Calculated properties

DFT-r2SCAN run on ThRu2B2 [Fddd] finished: quadrupole coupling size (Ru) = 131 MHz, highest NQR line (Ru) = 38.8 MHz, field gradient Vzz (B) = -1.02 ×10²¹ V/m², field gradient's asymmetry (B) = 0.84, quadrupole coupling size (B) = 0.998 MHz, highest NQR line (B) = 0.554 MHz
DFT-r2SCAN run on HgBeO2 [I-42d] finished: quadrupole coupling size (O) = 1.95 MHz, highest NQR line (O) = 0.522 MHz
r2SCAN+rVV10 run on Na2SrCaCl6 [R3] finished: quadrupole coupling size (Ca) = 0.281 MHz, highest NQR line (Ca) = 0.060 MHz
r2SCAN+rVV10 run on Tl6SI4 [P4/mnc] finished: quadrupole coupling size (I) = 106 MHz, highest NQR line (I) = 30.9 MHz